First-principles data

Q: What does DFT-HSE06 give for the Zn 2p3/2 photoelectron line of BeTe4Zn3 (P-43m, cubic)?
A: The EB measured from E_VBM is 1018.73 eV.

Task: estimate the DFT-HSE06 result for the O 1s core level of Y3GaO6 (Cmc21).
Answer: EB measured from E_VBM 526.43 eV

Task: estimate the DFT-HSE06 result for the O 1s photoelectron line of bismuth oxytelluride (I4/mmm, tetragonal).
Answer: EB measured from E_VBM 528.75 eV

Task: estimate the DFT-HSE06 result for the Al 2p3/2 photoelectron line of Al3GaN4 (Cm, monoclinic).
Answer: EB measured from E_VBM 70.96 eV

Q: What does DFT-HSE06 give for the Si 2p3/2 core level of clinopyroxene ZnSiO3 (C2/c)?
A: The EB measured from E_VBM is 98.65 eV.

Task: estimate the DFT-r2SCAN result for the O 1s core level of brannerite-type CuV2O6 (C2/m) (reference: IrO2, in space group 136).
Answer: EB measured from E_VBM 528.38 eV, core-level shift (CLS) -1.62 eV, ΔBE (initial-state contribution) -2.42 eV and core-hole screening contribution to the binding energy shift 0.80 eV

Task: estimate the r2SCAN+U result for the Ti 2p3/2 photoelectron line of MgO4Ti2 (I4_1/a, tetragonal).
Answer: EB measured from E_VBM 456.84 eV

Task: estimate the DFT-HSE06 result for the O 1s photoelectron line of calcium tungstate (I4_1/a, tetragonal).
Answer: EB measured from E_VBM 526.70 eV

Q: What does DFT-HSE06 give for the Sr 3d5/2 core level of Sr2Zn2Sb3 (C2/m)?
A: The EB measured from E_VBM is 132.67 eV.

Q: What does DFT-r2SCAN give for the Zn 2p photoelectron line of CdS3Zn2 (Cc, monoclinic) (reference: zinc, in space group 194)?
A: The EB measured from E_VBM is 1020.88 eV, the core-level shift (CLS) is -0.92 eV, the ΔBE (initial-state contribution) is -2.16 eV and the core-hole screening contribution to the binding energy shift is 1.24 eV.

Q: What does DFT-HSE06 give for the Mg 2p3/2 photoelectron line of trirutile magnesium antimonate?
A: The EB measured from E_VBM is 46.66 eV.

Task: estimate the DFT-HSE06 result for the Ba 3d5/2 photoelectron line of Ba4O10Sn3 (I4/mmm, tetragonal).
Answer: EB measured from E_VBM 772.98 eV